compound	symmetry	system	theory	remark	result
amorphous WO3 with 4.1 × 10¹⁴ OH/cm² (model of W native oxide)	-	tricarbonyl(trimethylenemethane)ruthenium adsorbed on a full inhibitor layer of (dimethylamino)trimethylsilane (bound by SiMe3(NMe2) + H* → SiC3H9* + C2H7N; 2.7 per nm²), slab cell with a surface area of 1.46 nm²	transition-state theory on HSE06-D3(BJ)//r²SCAN+rVV10	not checked against measurements; one patch of a glass that a learned potential made; with estimated vibrations	log10[k_des,mol (s⁻¹)] at 150 °C 12.8
free-standing Hf0.5Zr0.5O2 slab (parent phase: tetragonal P42/nmc, orientation: (101), cation layers: 3)	-	top and bottom each with 4 replacement(s) of one O by 2 F per 45 Å² cell, alternating atomic layers of Hf and Zr, (hkl) in the 3.6 × 3.6 × 5.2 Å setting	PBEsol on r²SCAN+rVV10 geometries	not checked against measurements; the film left that phase as it relaxed, and what it became depends on the search; the phase may yet survive in DFT	slab excess energy over the bulk crystal and isolated HF and H2O at 0 K, divided by the combined area of both faces -0.871 J/m2; formation energy relative to bulk monoclinic P21/c and gas-phase HF and H2O at 0 K -301.7 meV per cation; reaction energy relative to the bare film per O replaced by 2 F, consuming HF and releasing H2O (negative if favorable) -1.462 eV; absolute vacuum-level difference between the two surfaces 0.82 eV
aqueous cleavage of the B-O bond of [B(OH)2F-OSiH3]⁻ (a cluster model of borosilicate glass) by acid hydrolysis with H3O⁺	-	1 M etchant, +3 explicit H2O, dissociative route	DLPNO-CCSD(T)/CBS//B3LYP-D4 plus ωB97M-V/SMD solvation	this method missed its lab check	maximum Gibbs energy rise from the reactants or any minimum to a later transition state at 25 °C 34.1 kJ/mol; log10 of the reaction rate per bond in 1/s from the Eyring equation at 25 °C with 1 M etchant 6.8
H-transfer step from adsorbed CH3N(CH2)CH3 to the Ni(111) surface, CH3N(CH2)CH3* → CH3N(CH2)CH2* + H*	-	-	rev-vdW-DF2	this method missed its lab check	intrinsic activation energy of the surface step, from the adsorbed reactant 0.81 eV
SiH3OC(CH3)(CHC(CH3)(O))* → SiH2OC(CH3)(CHC(CH3)(O))* + H* on Mo(321)	-	-	harmonic transition-state theory on rev-vdW-DF2	this method missed its lab check on barriers; a lower, chelated state may have been missed; it probably has a faster way to split	base-10 logarithm of the forward reaction rate constant in s⁻¹ at 200 °C 11.8; base-10 logarithm of the forward reaction rate constant in s⁻¹ at 300 °C 12.0; base-10 logarithm of the forward reaction rate constant in s⁻¹ at 400 °C 12.1
[Ce(C5H7O2)(OH)(H2O)5]⁺ in aqueous solution	-	dodecahedral, doublet, ligand bound by 2 carbonyl O; ligand, in any protonation state: acetylacetonate	B3LYP-D4/C-PCM with 12 explicit outer waters	-	mean bond length from Ce to the ligand's carbonyl O 2.493 Å; mean cerium–oxygen distance for coordinated OH⁻ 2.382 Å; mean Ce–O(aqua) distance 2.633 Å; number of hydrogen bonds accepted from the solute by outer-shell water molecules 8; number of H-bonds accepted by the solute from the outer waters 6
bromellite (BeO)	-	F_O	DD-RSH-CAM	the carriers may be the host's own; the host's gap may be too wide; this method missed its lab check	trap level E_t − E_v (+1/-1) 9.25 eV; trap depth E_c − E_t (+1/-1) 2.43 eV
a-Al2O3 with an OH site density of 7.2 sites/nm²	-	reaction [C3H7O]* + MoO2Cl2 → Cl* + [C3H7O]MoO2Cl at a full inhibitor layer of isopropanol (bound by iPrOH + OH* → C3H7O* + H2O; 3.6 per nm²), 1.11 nm² supercell, gas pressure 10 Pa	transition-state theory on rev-vdW-DF2//r²SCAN+rVV10	not checked against measurements; from a constrained structure, not a true saddle; one patch of a glass that a learned potential made; the constraint may raise the top; the slab has a lower form; the true top may be higher; with estimated vibrations	common logarithm of the net per-site reaction rate in s⁻¹ at 250 °C, competition from other reactions ignored -4.0; common logarithm of the net per-site reaction rate in s⁻¹ at 400 °C, competition from other reactions ignored -3.4; common logarithm of the net per-site reaction rate in s⁻¹ at 550 °C, competition from other reactions ignored -3.0
the gas-phase reaction SiCl3(CH2CH2CH3) + HOSiH2OSiH2OH → SiCl2(CH2CH2CH3)(OSiH2OSiH2OH) + HCl	-	path: proton relay through the neighboring OH; second reactant: a molecular model of a pair of neighbouring silanols; surface modeled: silica	ωB97X-D3(BJ)	-	entropy of activation at 298 K and 1 bar (singlet pathway, from separated reactants) -226.5 J/(mol K); ΔZPVE from the separated reactants to the singlet TS -1.2 kJ/mol
NO_ads on ruthenium (0001)	-	-	r²SCAN+rVV10//rev-vdW-DF2	the same calculation in rev-vdW-DF2 missed its lab check on binding energies	harmonic ΔG_ads at 200 °C, 10 Pa -1.67 eV; harmonic ΔG_ads at 300 °C, 10 Pa -1.42 eV; harmonic ΔG_ads at 400 °C, 10 Pa -1.18 eV
polar orthorhombic (Pca21) HfO2 with Sr on 6.25% of the cation sites and compensating vacancies on 3.12% of the O sites, with the dopants filling adjacent cation planes in turn, normal to the polar phase's b axis	-	stress-free, Hf30Sr2O62 cell, uniform polarization reversal through the tetragonal structure	r2SCAN meta-GGA	the same calculation in r2SCAN+rVV10 missed its lab check; the tetragonal structure is no minimum here, so the path may pass by others; real films switch at far lower fields	forward-switching intrinsic E_c, from the steepest gradient of the energy–polarization path 18.4 MV/cm; E_c,int from the path's maximum slope, backward direction 11.3 MV/cm
freestanding (10-10)-oriented film of wurtzite AlN (P63mc, 6 cation layers thick)	-	(2×1) cell, 1 NH3(ads)/31 Å² on each side	PBEsol on r²SCAN+rVV10 geometries	not checked against measurements	surface energy σ (mean of both faces, relative to the crystal and free NH3 at 0 K) 1.07 J/m2; formation energy from bulk wurtzite (P63mc) and free NH3 molecules at 0 K 171.0 meV per cation; adsorption energy per NH3 relative to the bare film (negative if favorable) -2.478 eV
C at the Rh/TiN coincidence phase boundary with (111) planes facing each other and Ti-terminated TiN	-	1 solute per 1.00 nm², 16:13 surface unit cell match, twist angle 13.9°, TiN strain -0.4% and -0.4%	DFT (PBEsol)	the same calculation in r2SCAN missed its lab check; an idealized interface, with no sites tried inside the TiN; the conductor would break within itself first	Rice-Wang ΔW_sep per solute, solute retained on the cleaved Rh surface (< 0 embrittling) 0.10 eV
a-Ta2O5 with an OH site density of 4.7 sites/nm²	-	reaction [C5H7O2]* + HfCl4 → Cl* + [C5H7O2]HfCl3* at a full inhibitor layer of acetylacetone (enol) (bound by Hacac + OH* → C5H7O2* + H2O; 3.1 per nm²), slab cell with a surface area of 1.27 nm²	optB88-vdW//r²SCAN+rVV10	not checked against measurements; in the adsorbed product the ligand only bridges to the surface; one patch of a glass that a learned potential made; the slab has a lower form	final-state energy with products adsorbed, relative to reactants at infinite separation -1.20 eV
layered hexagonal (held flat) AlN with Sc on 27.1% of the cation sites	-	stress-free, one quasi-random Al35Sc13N48 cell	HSE06 on r²SCAN+rVV10 geometries	not checked against measurements	ΔE_VBM with respect to the wurtzite phase (aligned at anion sites) 1.34 eV; CBM relative to wurtzite CBM (aligned at the anions) -0.40 eV
indium gallium oxide (amorphous, 1 In per 5 Ga)	-	Ga atom (bonded to 5 O; 3.42 Å from the defect) at an O vacancy holding two H (charge +2; as one H on metal and a hydroxyl; the missing O was bonded to 3 Ga; nearest metals Ga at 2.0 Å, Ga at 2.2 Å, Ga at 2.6 Å, Ga at 3.2 Å and Ga at 3.4 Å)	r2SCAN meta-GGA	such values missed their lab check; a learned potential made the glass	⁷¹Ga NMR quadrupolar coupling parameter C_Q 10.7 MHz; asymmetry parameter η of the electric field gradient tensor 0.39
elementary step CH3CH* + * → CH2CH* + H* on tetragonal MoSi2(112) with Si termination	-	-	optB88-vdW//rev-vdW-DF2	not checked against measurements	reaction energy with each species adsorbed separately -0.01 eV
methylated a-SiO2 representing SiOCH, with surface densities of 2.8 nm⁻² for Si-CH3 and 1.4 nm⁻² for OH	-	(benzene)(1,3-cyclohexadiene)ruthenium adsorbed on a full inhibitor layer of acetic acid (bound by AcOH + OH* → C2H3O2* + H2O; 0.7 per nm²), slab cell with a surface area of 1.45 nm²	transition-state theory on ωB97M-V//r²SCAN+rVV10	not checked against measurements; one patch of a glass that a learned potential made; the slab may have a lower form; with estimated vibrations	log10[k_des,mol (s⁻¹)] at 150 °C 11.1; log10[k_des,mol (s⁻¹)] at 250 °C 12.4
ionizing electron–VCl3(NCO) collision producing VCl3 + NCO⁺ + 2e in the gas phase	-	-	B2GP-PLYP-D3(BJ)//ωB97X-D3(BJ)	not checked against measurements	minimum energy thermochemically required for the reaction at 0 K 15.34 eV
amorphous In-Ga-Zn oxide (In:Ga:Zn = 3:1:2)	-	O atom (bonded to 2 In and 2 Ga at 1.88 to 2.58 Å), defect-free, quenched sample 7	HSE06 on r²SCAN geometries	such values missed their lab check; a learned potential made the glass	nuclear quadrupole coupling constant C_Q of ¹⁷O 3.77 MHz
Al(EtCp)I adsorbed on Al/Ni-terminated NiAl(110)	-	-	optB88-vdW//rev-vdW-DF2	the same calculation in rev-vdW-DF2 missed its lab check; some starts fell apart, so it may be short-lived	formation energy ΔE_f with respect to solid aluminum and gaseous CH4, HI and H2 4.01 eV
bare Co(0001)	-	reaction Ru(tmm)(CO)3 → C7H5O3Ru* + H* (by C-H scission; Ru(tmm)(CO)3 = tricarbonyl(trimethylenemethane)ruthenium) at a full inhibitor layer of 3-hexyne (bound by hexyne → C6H9* + ½ H2; 3.4 per nm²), less one molecule per cell,, 1.47 nm² cell	optB88-vdW//r²SCAN+rVV10	not checked against measurements; the reference layer relaxed to a lower form	final-state energy with products adsorbed, relative to reactants at infinite separation -0.39 eV
C2H6_ads on tungsten (110)	-	-	r²SCAN+rVV10//rev-vdW-DF2	the same calculation in rev-vdW-DF2 missed its lab check	surface binding energy of the adsorbate, E_b (negative if bound) -0.32 eV; formation energy with CH4(g) and H2(g) as reference states 0.49 eV
a-InGaZnO4 with interstitial Cl	-	at a site where it relaxes in charge state -1 to a chloride ion with one Cl–Zn bond of 2.42 Å and two Cl–In bonds of 2.95 and 2.96 Å, Fermi level at the CBM, relative to ½Cl2	DD-PBE0	a learned potential made the glass; not checked against measurements; one site in one model	E_form, charge state -1 -0.63 eV
Cu	Fm-3m	(111) top surface, current along [10-1], single crystal with fully diffuse surfaces	r²SCAN + a Boltzmann size-effect model	-	thin-film resistivity at 295 K and 5 nm thickness 6.13 μΩ cm; thin-film resistivity at 295 K and 10 nm thickness 4.06 μΩ cm; thin-film resistivity at 295 K and 20 nm thickness 2.93 μΩ cm
Ni2Ga3	P-3m1	r2SCAN structure	DFT (PBEsol)	-	average Fermi velocity 7.88 ×10⁵ m/s
hydroxylated monoclinic ZrO2(-111) surface bearing 4.5 bridging OH/nm²	-	etch step *Zr + *OH + HF(g) + HF(g) → *Zr-F + HF(g) + H2O(g) (HF turning OH into H2O, with a second HF as the proton's relay), A = 1.33 nm² per surface cell	rev-vdW-DF2//r²SCAN+rVV10	not checked against measurements	pre-reaction coadsorption energy of both molecules, negative when bound -1.71 eV; reaction energy from the separated reactants to the separated products -0.51 eV; ΔE from separated reactants to adsorbed products, prior to desorption -2.28 eV; E_des of both gaseous products 1.77 eV
thermal (plasma-free) ALD of Ir on Ir(111), IrF6 + N2H4 chemistry	-	doses: 10 Pa for 2 s then 100 Pa for 10 s, with 5 s purges	a mean-field microkinetic model on optB88-vdW//rev-vdW-DF2 (worse than guessing on published processes)	this model missed its lab check; no growth of Ir; that may be false, as this functional puts deposition too far uphill	net Ir loading per cycle at T = 100 °C 0.00 atoms/nm²; net Ir loading per cycle at T = 200 °C 0.00 atoms/nm²; net Ir loading per cycle at T = 300 °C 0.00 atoms/nm²; net Ir loading per cycle at T = 400 °C 0.029 atoms/nm²
polar orthorhombic HfO2 (space group Pca2_1) with 6.25% of the cations replaced by Al and 6.25% by Nb	-	(001) film, -2% biaxial strain, one Hf28Al2Nb2O64 SQS	r2SCAN meta-GGA	not checked against measurements	tr(ε^S)/3 (static, relative) 20.9; out-of-plane static dielectric constant at fixed strain 22.4; mean optical dielectric constant 4.77; static relative permittivity ε_r along the long axis a at constant strain 18.5; static dielectric tensor component ε_22 at constant strain 21.8; static dielectric tensor component ε_33 at fixed strain, with 3 along the polar axis c 22.4
cleavage of the W(C6H6)–C6H6 bond in gas-phase W(C6H6)2	-	-	ωB97M-V//ωB97X-D3(BJ)	not checked against measurements; a ground state's spin is unsure	energy required to break the bond at T = 0 K 4.10 eV
tetragonal perovskite PbTiO3	-	Ru_i	DD-RSH-CAM	a lower state may be missing; a further charge may be stable; this method missed its lab check	q_max (stable charge states) 4 e; lowest value of q among the stable charge states 0.00 e
disordered RuO2 layer on Ru(0001), with 3.8 OH per nm² (a model of ruthenium's native oxide)	-	reaction [C4H9S]* + Ru(tmm)(CO)3 → [C4H9S]Ru(tmm)(CO)2* + CO (Ru(tmm)(CO)3 = tricarbonyl(trimethylenemethane)ruthenium) at a full inhibitor layer of butanethiol (bound by BuSH + OH* → C4H9S* + H2O; 3.8 per nm²), 1.57 nm² cell, gas at 10 Pa	transition-state theory on rev-vdW-DF2//r²SCAN+rVV10	not checked against measurements; its electronic state is in doubt; one patch of a glass that a learned potential made; with estimated vibrations	activation energy for reaction out of the adsorbed state from the Arrhenius equation at 250 °C 1.90 eV; log10 of the first-order rate constant for reaction of the adsorbed species, in s⁻¹, at 250 °C -5.8; log k_b (base 10, backward reaction, s⁻¹) at 250 °C 12.2; log10 of the reaction probability per impingement at T = 250 °C -19.4